{"formula": "freestanding HfO₂ membrane with (101) faces and 8 cation layers, derived from the polar oIII polymorph (Pca2_1)", "case": "top and bottom surfaces each with 4 adsorbed H₂O per 36 Å² cell, polar direction c", "xc": "r2SCAN on r2SCAN+rVV10 geometries", "remark": "not checked against measurements; includes the effect of the field from its faces' net charge; it may have no barrier to the lower form; only metastable", "excess energy per surface area (mean of both faces, relative to the crystal and free H2O at 0 K) [J/m²]": -0.312, "energy relative to the bulk monoclinic (P21/c) phase and free H2O at 0 K [meV per cation]": -26.8}
{"formula": "freestanding ZrO₂ membrane with (111) faces and 5 cation layers, derived from the polar oIII polymorph (Pca2_1)", "case": "polar direction c, 3 O → 2 N exchanges at a density of 1 per 46 Å² on each side", "xc": "one-shot HSE06 on r2SCAN+rVV10 orbitals and geometries", "remark": "not checked against measurements; includes the effect of the field from its faces' net charge; it may have no barrier to the lower form; only metastable", "excess energy per surface area (mean of both faces, relative to the crystal and free NH3 and H2O at 0 K) [J/m²]": 2.902, "energy relative to the bulk monoclinic (P21/c) phase and free NH3 and H2O at 0 K [meV per cation]": 891.2, "energy change from the bare film (per 3 O replaced by 2 N, taking up NH3 and giving off H2O, negative if favorable) [eV]": 4.731}